DFT results

[DFT-r2SCAN] strontium cobalt gallium oxide SrCoGaO₆ [#163]: formation energy = -1.43 eV per atom
[PET-OMat-S (machine-learned potential)] zirconium tungsten titanium carbide Zr₂W₃TiC₆ [#99]: formation energy = -0.33 eV per atom